Computed values

[r2SCAN on r2SCAN+rVV10 geometries] bare W(110), surface W atom (bonded to 10 W, and to C of the adsorbate; level with the adsorbate-free surface's top heavy atom; one of 2 alike) beside the adsorbed product of the step Ru(dmbd)(CO)3 → Ru(dmbd)(CO)2* + CO* (dmbd = 2,3-dimethylbutadiene), coverage 0.88 per nm² (remark: the product may have lower forms): ground-state q_Bader(W) = 0.26 e, q_Bader(W) with the core hole (hole charge included) = -0.35 e, max–min spread in initial-state W 4f7/2 chemical shifts among like atoms = 0.34 eV